Calculated properties

aqueous cleavage of the Sn-O bond of Sn(OH)3-OSn(OH)3 (a cluster model of SnO2) by oxalic acid, 3 added explicit waters, c(etchant) = 1 mol/L, via initial addition of the new group to the metal
functional: LC-ωPBE-D3(BJ)/SMD//B3LYP-D4
remark: this method missed its lab check; no saddle was found, so a constrained structure stands in for it; includes the metal's uptake of water; the metal may hold too few waters; forms with a further bridge, which can be much lower, were left out
Gibbs energy of the third transition state relative to the separated reactants (Sn-O breaks, 25 °C): -93.7 kJ/mol

the aqueous cleavage of the Si-N bond of Si(NH2)F2-N(SiH3)2 (a cluster model of silicon nitride) by OH⁻ with N(CH3)4⁺, 3 further explicit waters, etchant at 1 mol/L, its parts already together, associative path
functional: PBE0-D3(BJ)/SMD//B3LYP-D4
remark: this method missed its lab check; in ωB97M-V/SMD it lies below a neighboring minimum, so is no barrier from that side
Gibbs energy of the third transition state relative to the separated reactants (H transfer, 25 °C): -2.3 kJ/mol

the aqueous cleavage of the Si-N bond of Si(OH)3-NHSiH3 (a cluster model of silicon nitride) by OH⁻, 2 further explicit waters, etchant at 1 mol/L, associative path
functional: r²SCAN-D4/SMD//B3LYP-D4
remark: this method missed its lab check; in ωB97M-V/SMD it lies below a neighboring minimum, so is no barrier from that side
Gibbs energy of the third transition state relative to the separated reactants (Si-N breaks and H transfer, 25 °C): 18.1 kJ/mol

aqueous cleavage of the Si-Si bond of SiF3-SiH2PH2 (a cluster model of phosphorus-doped silicon) by OH⁻, 3 extra explicit H2O, [etchant] = 1 M, associative pathway
functional: LC-ωPBE-D3(BJ)/SMD//B3LYP-D4
remark: this method missed its lab check; in ωB97M-V/SMD it lies below a neighboring minimum, so is no barrier from that side
Gibbs energy of the third transition state relative to the separated reactants (2 H transfers, 25 °C): 4.9 kJ/mol